DFT results

Formula  Case  Theory  Remark  Segregation energy from the film's middle (negative if favorable) [eV per Hf]
a free-standing (110) film of 6 cation layers cut from rutile (P42/mnm) TiO2  2×1 cell, bare, doped with 1 Hf for Ti per 38 Å² cell, dopants in the second cation layer  r²SCAN on r²SCAN+rVV10 geometries  the same calculation in r2SCAN+rVV10 missed its lab check  -0.042